First-principles data

DFT-r2SCAN predicts that NdOs₂Si₂ [I4/mmm] has an interband ε2 (0.5 eV) of 47, an interband ε2 (0.75 eV) of 29, an interband ε2 (1 eV) of 19, an interband ε2 (1.25 eV) of 13, an interband ε2 (1.5 eV) of 12 and an interband ε2 (2 eV) of 9.6.
DFT-r2SCAN predicts that GdB₂C₂ [P4/mbm] has an interband ε2 (0.5 eV) of 44, an interband ε2 (0.75 eV) of 15, an interband ε2 (1 eV) of 5.0, an interband ε2 (1.25 eV) of 2.9, an interband ε2 (1.5 eV) of 3.6 and an interband ε2 (2 eV) of 5.3.
DFT-r2SCAN predicts that CuZn₃Ga [Cmcm] has an interband ε2 (0.5 eV) of 64, an interband ε2 (0.75 eV) of 41, an interband ε2 (1 eV) of 33, an interband ε2 (1.25 eV) of 43, an interband ε2 (1.5 eV) of 47 and an interband ε2 (2 eV) of 37.
DFT-r2SCAN gives Ba₂Ga₃Al₅ [Ibam] an interband ε2 (0.5 eV) of 35, an interband ε2 (0.75 eV) of 34, an interband ε2 (1 eV) of 27, an interband ε2 (1.25 eV) of 24, an interband ε2 (1.5 eV) of 25 and an interband ε2 (2 eV) of 31.
DFT-r2SCAN gives Ni2RhBi4 [C2/m] an interband ε2 (0.5 eV) of 79, an interband ε2 (0.75 eV) of 61, an interband ε2 (1 eV) of 51, an interband ε2 (1.25 eV) of 40, an interband ε2 (1.5 eV) of 27 and an interband ε2 (2 eV) of 19.
DFT-r2SCAN gives Mn₆AlSi [P4/mmm] an interband ε2 (3 eV) of 15 and an interband ε2 (5 eV) of 8.6.
r²SCAN+rVV10 gives CaZrSb [P4/nmm] an interband ε2 (0.5 eV) of 0.84, an interband ε2 (0.75 eV) of 6.5, an interband ε2 (1 eV) of 10, an interband ε2 (1.25 eV) of 17, an interband ε2 (1.5 eV) of 17 and an interband ε2 (2 eV) of 7.8.
DFT-r2SCAN predicts that Ca₂Rh₄ZnGe₃ [P4̄m2] has an interband ε2 (3 eV) of 8.7 and an interband ε2 (5 eV) of 5.5.
DFT-r2SCAN gives In₅Ga₂Sn [P1̄] an interband ε2 (0.5 eV) of 184, an interband ε2 (0.75 eV) of 92, an interband ε2 (1 eV) of 53, an interband ε2 (1.25 eV) of 43, an interband ε2 (1.5 eV) of 36 and an interband ε2 (2 eV) of 24.
DFT-r2SCAN predicts that Sr₃Au₄Sn₄ [Immm] has an interband ε2 (3 eV) of 8.2 and an interband ε2 (5 eV) of 5.6.
DFT-r2SCAN gives Pd5AgTe [P4/mmm] an interband ε2 (3 eV) of 10 and an interband ε2 (5 eV) of 4.0.
DFT-r2SCAN predicts that Ba₂Pt₅Ga₄ [Fmmm] has an interband ε2 (0.5 eV) of 103, an interband ε2 (0.75 eV) of 70, an interband ε2 (1 eV) of 48, an interband ε2 (1.25 eV) of 27, an interband ε2 (1.5 eV) of 20 and an interband ε2 (2 eV) of 11.
DFT-r2SCAN predicts that Ca4Mg3Zn [P4/mmm] has an interband ε2 (3 eV) of 5.4 and an interband ε2 (5 eV) of 2.3.
DFT-r2SCAN predicts that Ba₂Ir₂Ga [C2/c] has an interband ε2 (0.5 eV) of 18, an interband ε2 (0.75 eV) of 22, an interband ε2 (1 eV) of 18, an interband ε2 (1.25 eV) of 18, an interband ε2 (1.5 eV) of 18 and an interband ε2 (2 eV) of 17.
DFT-r2SCAN predicts that Zr2Ti3Rh [R-3m] has an interband ε2 (0.5 eV) of 82, an interband ε2 (0.75 eV) of 62, an interband ε2 (1 eV) of 41, an interband ε2 (1.25 eV) of 34, an interband ε2 (1.5 eV) of 33 and an interband ε2 (2 eV) of 27.
DFT-r2SCAN gives LiTa2H6 [C2/m] an interband ε2 (0.5 eV) of 12, an interband ε2 (0.75 eV) of 9.4, an interband ε2 (1 eV) of 5.3, an interband ε2 (1.25 eV) of 3.8, an interband ε2 (1.5 eV) of 9.2 and an interband ε2 (2 eV) of 14.
DFT-r2SCAN gives La₂Pt₃AgZn₄ [P4̄m2] an interband ε2 (3 eV) of 10 and an interband ε2 (5 eV) of 5.3.
DFT-r2SCAN predicts that Ti₃Zn₂Al₄ [C2/m] has an interband ε2 (0.5 eV) of 33, an interband ε2 (0.75 eV) of 33, an interband ε2 (1 eV) of 30, an interband ε2 (1.25 eV) of 25, an interband ε2 (1.5 eV) of 20 and an interband ε2 (2 eV) of 14.
DFT-r2SCAN predicts that Sr₂NiB₁₀ [Pbam] has an interband ε2 (3 eV) of 7.5 and an interband ε2 (5 eV) of 4.6.
DFT-r2SCAN gives Pt₃Au [R3̄m] an interband ε2 (3 eV) of 11 and an interband ε2 (5 eV) of 4.5.
DFT-r2SCAN gives La4MgGa3 [P4/mmm] an interband ε2 (0.5 eV) of 43, an interband ε2 (0.75 eV) of 37, an interband ε2 (1 eV) of 50, an interband ε2 (1.25 eV) of 43, an interband ε2 (1.5 eV) of 32 and an interband ε2 (2 eV) of 23.
DFT-r2SCAN predicts that Pt₂SnSb₃ [Pm] has an interband ε2 (0.5 eV) of 39, an interband ε2 (0.75 eV) of 17, an interband ε2 (1 eV) of 16, an interband ε2 (1.25 eV) of 17, an interband ε2 (1.5 eV) of 18 and an interband ε2 (2 eV) of 23.
DFT-r2SCAN predicts that SrPd₂SiAs [I4mm] has an interband ε2 (0.5 eV) of 37, an interband ε2 (0.75 eV) of 19, an interband ε2 (1 eV) of 20, an interband ε2 (1.25 eV) of 16, an interband ε2 (1.5 eV) of 14 and an interband ε2 (2 eV) of 11.
DFT-r2SCAN predicts that Sr₂Ni₃CuSn₄ [P4̄m2] has an interband ε2 (0.5 eV) of 71, an interband ε2 (0.75 eV) of 39, an interband ε2 (1 eV) of 26, an interband ε2 (1.25 eV) of 19, an interband ε2 (1.5 eV) of 17 and an interband ε2 (2 eV) of 9.4.